{"formula": "Mg4 Mn1 Te5", "sg": "I-4", "xc": "r2SCAN+rVV10", "formation energy [eV/atom]": -0.93}